DFT results

r2SCAN meta-GGA gives substitutional Cd on the B site at the As-core 90° Shockley partial in boron arsenide in F-43m, cubic (Burgers vector 1/6⟨112⟩, line along ⟨110⟩, glide plane (111), core structure: glide set, with the double-period reconstruction, one defect per 13.5 Å of line) a Cd nearest-neighbour distance at the dislocation core (q = -1) of 2.44 Å, a Löwdin Q(Cd), core site, charge state -1 of 1.30 e, a lowest-energy site to core center distance (q = -1) of 3.3 Å and an excess Voronoi cell volume in the defect-free core at its preferred segregation site (charge state -1) of 9.9 %. r2SCAN meta-GGA predicts that substitutional Cd on the Si site at the 30° Shockley partial dislocation in silicon in Fd-3m, cubic (Burgers vector 1/6⟨112⟩, line along ⟨110⟩, glide plane (111), core structure: glide set, with its core atoms paired along the line, one defect per 15.4 Å of line) has a nearest-neighbor distance of Cd in bulk, q = -1 of 2.48 Å, a Löwdin charge of Cd in the bulk, charge state -1 of 1.28 e and a m_Hirshfeld(Cd) in the bulk, q = -1 of 0.14 Bohr magnetons.